formula; symmetry; system; functional; remark; result
orthorhombic Ir2NiSi6; Immm, no. 71; -; RPBE; -; calculated bandgap 0.00 eV
rhombohedral Bi; -; substitutional tin, doped with 12.5% tin; GGA-PBE; -; "unit-cell edge length a 4.531 Å; unit-cell edge length c 12.10 Å; mean dopant–neighbour distance over the 3 closest atoms 3.106 Å; atomic volume change ΔΩ/Ω0 -2.636 %"
GeSc2TeS3; Imm2; -; PW91; doubtful: it includes the strain energy of another functional's geometry; formation energy per atom -1.11 eV atom⁻¹
Al4P3Sb; R3m; Ge substituting for P (site 1 of 3), 1 in 12; r²SCAN; doubtful: the moment doesn't fit the electron count, so bands are partly filled on this k-mesh; "calculated largest spacing between adjacent energy levels near the Fermi level 0.484 eV; calculated electronic gap between occupied and empty levels 0.000 eV"
rhombohedral ordered SnS1.25Se0.75; R3m, no. 160; aluminum replacing tin (next to 3 S and 3 Se), sublattice concentration 1/8; r²SCAN; -; "unit-cell edge length a 7.433 Å; unit-cell edge length c 18.41 Å; mean dopant–neighbour distance over the 6 closest atoms 2.530 Å; atomic volume change ΔΩ/Ω0 -2.298 %"
LiAg2Cd; Fm-3m; (110) surface, 4.6 Å film; r²SCAN; doubtful: it includes the strain energy of another functional's geometry; E_surf 0.74 J/m2
Zr4C3N; R-3m; (11-20) surface, 8.3 Å film; LDA; doubtful: it includes the strain energy of another functional's geometry; E_surf 3.54 J/m2
hexagonal Ti3AgS3; P63/mmc, no. 194; (0001) facet, 11.2 Å thick film; LDA; -; E_surf 0.95 J/m2